With r2SCAN, we obtain for ZrCu (space group Pm-3m) (+0.75% biaxial strain in the (001) plane) a calculated band gap of 0.00 eV.